First-principles data

Cu4La3O2P4 (I4/mmm), neutral P-on-Cu antisite defect, supercell size: 26 atoms by r²SCAN+D3(BJ)-ATM → average DOS within approximately ±0.4 eV of the Fermi level 0.206 states/eV per atom
TaRuPtPd (Pmmm), neutral Pd-on-Pt antisite, 32-atom cell by DFT-PBEsol → average DOS within approximately ±0.4 eV of the Fermi level 0.581 states/eV per atom